Calculated properties

Task: estimate the hybrid DFT (HSE06) result for CoZn$_{2}$Sn in P4$_{2}$/mnm.
Answer: calculated band gap 0.00 eV

Task: estimate the DFT (r2SCAN) result for the HfCu(001) surface in P4/nmm.
Answer: surface formation energy 1.81 J m-2

In the lab, LiInTe2 (I-42d) shows a band gap of 1.46 eV (chalcopyrite).
Task: estimate the hybrid DFT (HSE06) result for chalcopyrite lithium indium ditelluride in I$\bar{4}$2d.
Answer: calculated direct gap E$_{g}$^dir 2.26 eV

Task: estimate the DFT (r2SCAN) result for MnCo3 in P63/mmc.
Answer: volume 11.5 Å3/atom

Task: estimate the DFT (r2SCAN) result for a (301)-oriented surface of calcium silicon nitride (CaSiN$_{2}$) in I$\bar{4}$2d.
Answer: surface formation energy 1.91 J m-2

Task: estimate the r2SCAN+rVV10 result for Lu2PSe in I41/amd.
Answer: modulus of rigidity 66 GPa and modulus of elasticity 160 GPa

Task: estimate the r2SCAN+rVV10 result for TmAgGeTe$_{3}$ in P3m1.
Answer: theoretical density 7.29 g/cm3 and signed distance to the hull of all other phases (positive above) 63 meV atom⁻¹

Q: What does DFT (r2SCAN) give for CsInSb$_{4}$ in Fdd2?
A: The theoretical density is 5.49 g/cm3 and the crystal binding energy relative to isolated atoms is 2.47 eV atom⁻¹.